Simulation summary

| Formula | Symmetry | Functional | Result |
|---|---|---|---|
| rhombohedral HoDy₃Cs₄Se₈ | R-3m, rhombohedral | r2SCAN+rVV10 shifted to the HSE06 gap | refractive index at 589 nm (E ⊥ c) 2.47; refractive index at 589 nm for light polarized along c 2.37 |
| SrNi2V2O8 | R-3 | r2SCAN+U shifted to the HSE06 gap | refractive index at 589 nm (E ⊥ c) 2.17; refractive index at 589 nm for light polarized along c 2.19 |
| Li2SnI6 | P-31m | r2SCAN shifted to the HSE06 gap+SOC | refractive index at 589 nm (E ⊥ c) 2.49; refractive index at 589 nm for light polarized along c 2.34 |
| KCr5Se8 | C2/m | r2SCAN shifted to the HSE06 gap | index of refraction at 589 nm for light polarized 18° from the c-axis 2.91; refractive index along the b axis at 589 nm 3.38; refractive index n at 34° from [100] (λ = 589 nm) 3.64 |
| rhombohedral Li₂GeWO₆ | R3, rhombohedral | r2SCAN shifted to the HSE06 gap | refractive index at 589 nm (E ⊥ c) 2.15; refractive index at 589 nm for light polarized along c 1.95 |
| monoclinic CdRb₂AsH | P2₁/m, monoclinic | r2SCAN+rVV10 shifted to the HSE06 gap | index of refraction at 589 nm for light polarized 37° from the c-axis 2.52; refractive index n at 18° from [100] (λ = 589 nm) 2.60; refractive index along the b axis at 589 nm 3.47 |
| monoclinic W₃Gd₂O₁₂ | C2/c, monoclinic | r2SCAN shifted to the HSE06 gap | refractive index along the b axis at 589 nm 2.04; refractive index n at 31° from [100] (λ = 589 nm) 2.08; index of refraction at 589 nm for light polarized 11° from the c-axis 2.11 |
| monoclinic PuCr₂Rb₃Se₆ | C2/m, monoclinic | r2SCAN+rVV10 shifted to the HSE06 gap | RI (λ = 589 nm, ⊥ ab plane) 2.48; refractive index along the b axis at 589 nm 3.11; a-axis refractive index at 589 nm 3.12 |
| monoclinic ZnNaF₄ | P2₁/c, monoclinic | r2SCAN shifted to the HSE06 gap | index of refraction at 589 nm for light polarized 43° from the c-axis 2.26; refractive index along the b axis at 589 nm 2.74; refractive index n at 26° from [100] (λ = 589 nm) 2.80 |
| triclinic Mn₃Fe₂SnP₆O₂₄ | P1, triclinic | r2SCAN+U shifted to the HSE06 gap | index of refraction at 589 nm for light polarized 62° from the c-axis 2.02; index of refraction at 589 nm for light polarized 38° from the c-axis 2.08; refractive index n at 26° from [100] (λ = 589 nm) 2.16 |
| trigonal Cr₂KCl₆ | P-31m, trigonal | r2SCAN+U+rVV10 shifted to the HSE06 gap | refractive index at 589 nm (E ⊥ c) 1.82; refractive index at 589 nm for light polarized along c 1.86 |
| triclinic Li₆Be₃B₄O₁₂ | P-1, triclinic | r2SCAN shifted to the HSE06 gap | n(589 nm) at 37° from the b axis 1.56; a-axis refractive index at 589 nm 1.61; index of refraction at 589 nm for light polarized 18° from the c-axis 1.62 |